Calculated properties

We ran DFT (r2SCAN) on substitutional N at the O site in amorphous InGaZnO$_{4}$ (at an O site originally bonded to Ga at 1.88 Å, Zn at 2.06 Å, Ga at 2.15 Å, In at 2.18 Å) (remark: a learned potential made the glass; not checked against measurements, and a related check on crystals missed; the RPA puts such levels lower in energy; one site in one model; may include the glass's own relaxation; includes a lasting rearrangement of the glass) and found that its transition level below conduction band (+1/-1) is 0.77 eV.